Calculated properties

formula	space group	theory	result
TlNpWO6	C2/m	DFT-r2SCAN	first-neighbor distance r(W–O) 1.89 angstrom; first-neighbor distance r(Np–O) 1.96 angstrom; first-neighbor distance r(Tl–O) 2.74 angstrom
La4AuN2	Cmcm	DFT-r2SCAN	first-neighbor distance r(La–N) 2.49 angstrom; first-neighbor distance r(La–Au) 2.99 angstrom
SrTa2O3(PO4)2	R-3m	DFT-r2SCAN	first-neighbor distance r(P–O) 1.50 angstrom; first-neighbor distance r(Ta–O) 1.88 angstrom; first-neighbor distance r(Sr–O) 2.73 angstrom
Ba2MgFe2B2P4O18	P1	r²SCAN+U	first-neighbor distance r(B–O) 1.29 angstrom; first-neighbor distance r(P–O) 1.51 angstrom; first-neighbor distance r(Fe–O) 1.91 angstrom; first-neighbor distance r(Mg–O) 1.93 angstrom; first-neighbor distance r(Ba–O) 2.64 angstrom
Sc5ZrAs6	C2/m	DFT-r2SCAN	first-neighbor distance r(Sc–As) 2.73 angstrom; first-neighbor distance r(Zr–As) 2.73 angstrom
Pd8As2S	C2/m	DFT-r2SCAN	first-neighbor distance r(Pd–As) 2.40 angstrom; first-neighbor distance r(Pd–S) 2.49 angstrom
SrPd2Al	P6_3/mmc, hexagonal	DFT-r2SCAN	first-neighbor distance r(Pd–Al) 2.57 angstrom; first-neighbor distance r(Sr–Pd) 3.24 angstrom
Y4Sc2Zn3C3	C2/c, monoclinic	DFT-r2SCAN	first-neighbor distance r(Sc–C) 2.25 angstrom; first-neighbor distance r(Y–C) 2.50 angstrom; first-neighbor distance r(Zn–Zn) 2.55 angstrom
Pd3Sn2Sb	Cmcm, orthorhombic	DFT-r2SCAN	first-neighbor distance r(Pd–Sb) 2.70 angstrom; first-neighbor distance r(Pd–Sn) 2.73 angstrom
SrCa3Ga2	Pmc2_1, orthorhombic	DFT-r2SCAN	first-neighbor distance r(Ca–Ga) 3.05 angstrom; first-neighbor distance r(Sr–Ga) 3.32 angstrom
Mn2SnS4	P2/m, monoclinic	DFT-r2SCAN	first-neighbor distance r(Mn–S) 2.42 angstrom; first-neighbor distance r(Sn–S) 2.70 angstrom
Mg2NbGa4	I4/mmm, tetragonal	DFT-r2SCAN	first-neighbor distance r(Mg–Ga) 2.82 angstrom; first-neighbor distance r(Nb–Ga) 2.82 angstrom
La3GaSi3	Imm2	DFT-r2SCAN	first-neighbor distance r(Si–Si) 2.43 angstrom; first-neighbor distance r(Ga–Si) 2.44 angstrom; first-neighbor distance r(La–Si) 3.17 angstrom
Mg3Mn2Ga7	C2/c, monoclinic	DFT-r2SCAN	first-neighbor distance r(Mn–Ga) 2.47 angstrom; first-neighbor distance r(Ga–Ga) 2.52 angstrom; first-neighbor distance r(Mg–Mn) 2.76 angstrom
Rh2Pt8Sb	C2/m, monoclinic	DFT-r2SCAN	first-neighbor distance r(Rh–Pt) 2.72 angstrom; first-neighbor distance r(Pt–Pt) 2.76 angstrom; first-neighbor distance r(Pt–Sb) 2.80 angstrom
Ca2Mg3Pd2	C2/m, monoclinic	DFT-r2SCAN	first-neighbor distance r(Mg–Pd) 2.72 angstrom; first-neighbor distance r(Ca–Pd) 3.04 angstrom
Ti2NbS6	C2/m, monoclinic	r²SCAN+rVV10	first-neighbor distance r(Ti–S) 2.41 angstrom; first-neighbor distance r(Nb–S) 2.45 angstrom
Cs6H3IBr2	C2/m, monoclinic	r²SCAN+rVV10	first-neighbor distance r(Cs–H) 3.17 angstrom; first-neighbor distance r(Cs–Br) 3.58 angstrom; first-neighbor distance r(Cs–I) 3.70 angstrom
La3Co4Si4	Immm, orthorhombic	DFT-r2SCAN	first-neighbor distance r(Co–Si) 2.33 angstrom; first-neighbor distance r(La–Co) 3.07 angstrom
Sr2PdCu3As4	P-4m2, tetragonal	DFT-r2SCAN	first-neighbor distance r(Cu–As) 2.45 angstrom; first-neighbor distance r(Pd–As) 2.55 angstrom; first-neighbor distance r(Sr–As) 3.29 angstrom
Ba2RhO3F	P4/nmm, tetragonal	DFT-r2SCAN	first-neighbor distance r(Rh–O) 1.98 angstrom; first-neighbor distance r(Rh–F) 2.60 angstrom; first-neighbor distance r(Ba–O) 2.63 angstrom
ErBiCl6	C2, monoclinic	r²SCAN+rVV10	first-neighbor distance r(Er–Cl) 2.61 angstrom; first-neighbor distance r(Bi–Cl) 2.72 angstrom
Sc4PdCu3	P4/mmm, tetragonal	DFT-r2SCAN	first-neighbor distance r(Sc–Cu) 2.81 angstrom; first-neighbor distance r(Sc–Pd) 2.84 angstrom
VIrB3	Cmcm, orthorhombic	DFT-r2SCAN	first-neighbor distance r(B–B) 1.72 angstrom; first-neighbor distance r(Ir–B) 2.15 angstrom; first-neighbor distance r(V–B) 2.32 angstrom
Cr(SH)S	Pnma, orthorhombic	DFT-r2SCAN	first-neighbor distance r(H–S) 1.37 angstrom; first-neighbor distance r(Cr–S) 2.36 angstrom
Y4CuAg3	P4/mmm, tetragonal	DFT-r2SCAN	first-neighbor distance r(Y–Cu) 3.04 angstrom; first-neighbor distance r(Y–Ag) 3.13 angstrom
TaRhCu4	F-43m	DFT-r2SCAN	first-neighbor distance r(Cu–Cu) 2.36 angstrom; first-neighbor distance r(Rh–Cu) 2.78 angstrom; first-neighbor distance r(Ta–Cu) 2.78 angstrom
Fe2CoGe	P4/mmm, tetragonal	DFT-r2SCAN	first-neighbor distance r(Co–Ge) 2.55 angstrom; first-neighbor distance r(Fe–Fe) 2.55 angstrom
PdAg2Zn9	P-1, triclinic	DFT-r2SCAN	first-neighbor distance r(Pd–Zn) 2.64 angstrom; first-neighbor distance r(Zn–Zn) 2.66 angstrom; first-neighbor distance r(Ag–Zn) 2.70 angstrom
LaY2Ni2	C2/c, monoclinic	DFT-r2SCAN	first-neighbor distance r(Ni–Ni) 2.53 angstrom; first-neighbor distance r(Y–Ni) 2.73 angstrom; first-neighbor distance r(La–Ni) 2.74 angstrom
V3P2	Pnma, orthorhombic	DFT-r2SCAN	first-neighbor distance r(V–P) 2.33 angstrom
YPd2Sn2	I4/mmm	DFT-r2SCAN	first-neighbor distance r(Pd–Sn) 2.62 angstrom; first-neighbor distance r(Y–Sn) 3.46 angstrom